crystal  system  theory  remark  shortest bond length between an Cl atom of the adsorbate and an Ta atom of the surface [Å]  shortest bond length between an Ge atom of the adsorbate and an N atom of the surface [Å]  largest Δr(Ge–Cl) upon adsorption [Å]
distorted cubic TaN(100), bare, with adsorbed GeCl4  0.65 intact molecules per nm²  r2SCAN+rVV10  partly dissociated, with a bond stretched by over 18%; the thin slab distorts; the surface is metastable, as it has a lower form; at best metastable, as a reacted form is lower in r2SCAN+rVV10  2.48  1.99  0.535